Calculated properties

We ran PBEsol+DMFT on HfNb3O8 (R-3m, #166) ((0001) plane strained biaxially by -1%) and found that its largest paramagnetic-state d-shell local moment at long times is 0.893 μ_B and its largest instantaneous d-electron local moment is 1.491 μ_B. When Ta3MoN2 (P3m1) (+3% biaxial strain in the (0001) plane, other dimensions held) is calculated with PET-MAD-S 1.6 (machine-learned potential), the strain energy is 37.11 meV per atom and the mean in-plane stress (negative in compression) is 14.04 GPa.